Calculated properties

Within r²SCAN, CsMg2P3O10 in Pbcn is found to have an energy above hull (E$_{hull}$) of 0.0 meV/atom, an E$_{coh}$ per atom of 5.35 eV per atom and a density of 3.04 g/cc.